First-principles data

Sigma 17 (223)[1-10] symmetrical tilt GB in ZrN with the NaCl structure / DFT-r2SCAN (remark: not checked against measurements) / W_sep (to plain, relaxed crystal faces): 3.33 J m⁻² / Griffith work of fracture of the perfect crystal on the boundary planes: 5.31 J m⁻²